Computed values

Task: estimate the PBE0 result for ordered LaCl1.5Br1.5 (Pm).
Answer: theoretical minimum direct band gap 5.743 eV

Q: What does B3LYP give for ordered Sn0.5Si0.5C (P63mc) (-1.5% uniaxial strain along [0001], other dimensions held)?
A: The theoretical minimum direct band gap is 3.694 eV.